Calculated properties

amorphous 2:1:2 indium-gallium-zinc oxide, Ga atom (bonded to 4 O; 3.31 Å from the defect) at interstitial H (charge -1; as a hydroxyl; nearest metals Zn at 2.6 Å, In at 2.7 Å, In at 2.7 Å, In at 2.8 Å and Zn at 3.0 Å); r²SCAN (remark: such values missed their lab check; a learned potential made the glass; metals trap two of the electrons, and in HSE06 such forms are almost never as stable as charge +1; includes a lasting rearrangement of the glass); quadrupole coupling C_Q of ⁷¹Ga: -16.8 MHz; field-gradient asymmetry η: 0.55
amorphous In-Hf oxide (In:Hf = 5:1); DD-PBE0 (remark: a learned potential made the glass; not checked against measurements); electronic dielectric constant: 4.11
bare W(110), reaction HfCl4 → HfCl3* + Cl* at a full inhibitor layer of butyl(dimethylamino)dimethylsilane (bound by SiMe2(nBu)(NMe2) → SiC8H20N* + ½ H2; 2.0 per nm²), 1.48 nm² cell, gas at 10 Pa; transition-state theory on rev-vdW-DF2//r2SCAN+rVV10 (remark: not checked against measurements; from a constrained structure, not a true saddle; the inhibitors move aside, over an unknown barrier; the top may be a constrained point on the way into the layer; with estimated vibrations); log10 of the reverse rate constant in s⁻¹ (250 °C): 4.6; log10 of the forward rate per site in s⁻¹, ignoring the reverse reaction (250 °C): 3.2
AlN(101̄0) slab with a single H adsorbed on every top-layer N and a single NH₂ on every top-layer Al, band of the N-H stretch of weakly hydrogen-bonded NH bonded to three Al (one mode per cell) at the reacting site after the step N-H* + SiMe3(NMe2) → N-SiMe3* + HNMe2, 0.9 nm² surface cell; GGA-PBEsol (remark: the product may have lower forms); mean length of the stretching bonds: 1.037 Å
GaInO₄Zn (P2/m), nitrogen substitutional on oxygen (NO), Ga and Zn ordered in rows, charge +1, spin 1, on the O site with 2 Ga and 2 Zn at a mean 1.99 Å, about Cs symmetry, nucleus: O with 2 Ga at 1.88 to 1.94 Å and 1 Zn at 2.05 Å, 2.83 Å from the atom with the most spin, mean of 2 alike; r2SCAN on HSE06 geometries (remark: this charge is never the stable one); net spin on the atom (in its Voronoi cell): 0.065 electrons
amorphous hydrogenated silicon carbonitride (a-SiCN:H) containing 39 at.% hydrogen (Si₃₆N₂₂C₂₈H₅₄ model), reaction Si-H + H2O → Si-OH + H2 of one molecule with one Si-H bond, at one 1.48 Å bond picked for a low product, with the attacked Si bonded to 2 H, 1 N and 1 C, and the leaving H to 1 Si, in the product; r2SCAN+rVV10 (remark: the glass is a bond-switching model); Bader charge of the attacked Si: 2.97 e; Bader charge of the molecule's O: -1.50 e
Cl-passivated Si(001)-(2×1), reaction Si2H6(g) + Cl* → SiH3* + SiH3Cl(g) (exchange with a surface group; the two bonds swap partners) at a surface Si atom, 2.36 nm² supercell; rev-vdW-DF2//r2SCAN+rVV10 (remark: not checked against measurements); adsorption energy before reaction (negative if bound): -0.21 eV; reaction energy (from the separated reactants to the separated products): -0.30 eV; reaction energy (from the separated reactants to the adsorbed products, before desorption): -0.14 eV
the reaction AlClI* → AlI* + Cl* on Al-terminated γ-TiAl(110); RPBE//rev-vdW-DF2 (remark: this method puts whole depositions too far uphill); reaction energy (each species adsorbed separately): 0.22 eV